With optB88-vdW, we obtain for the (100) surface of CaPdPtGe2 [I-4m2] (8.6 Å film) a work function of 4.1 eV.
With HSE06, we obtain for a (10-10) slab of Mg2RuGa [P6_3/mmc, hexagonal] (7.5 Å film) (remark: doubtful) a work function of 3.4 eV.
Calculations on a (100) film of Fe7Ni3 (about 13 Å thick ({110} on the underlying cubic axes)) with BLYP yield a work function of 3.7 eV.
With LDA, we obtain for a (1 0 0) slab of UAsTe [P4/nmm, tetragonal] (10.2 Å film) a work function of 4.4 eV.
With HSE06, we obtain for a (1 0 0) slab of V5Ru2 [C2/m, monoclinic] (9.3 Å film) a work function of 4.0 eV.
Calculations on a (0 0 1) slab of La3Zn2 [I4/mmm, tetragonal] (9.5 Å film) with vdW-DF3-opt2 yield a work function of 3.1 eV.
With r²SCAN, we obtain for a (10-10) slab of HfMoSi [P-62m, hexagonal] (6.1 Å film) a work function of 4.1 eV.
With PBEsol, we obtain for a (0 0 1) slab of Fe5Co6Si [Immm, orthorhombic] (17.7 Å film) a work function of 5.0 eV.
Calculations on a (0 0 1) slab of CaIrO3 [Pnma, orthorhombic] (5.3 Å film) with PBEsol yield a work function of 4.4 eV.
With TM, we obtain for the (110) surface of Cr3C2 [Cmcm] (10.7 Å film) a work function of 4.3 eV.
Calculations on the (100) surface of PdAuAgIn [I-4m2] (10.4 Å film) with optPBE-vdW yield a work function of 4.6 eV.
With MS-PBEl, we obtain for a (11-20) slab of PtAuAg2 [P-6m2, hexagonal] (7.0 Å film) a work function of 4.4 eV.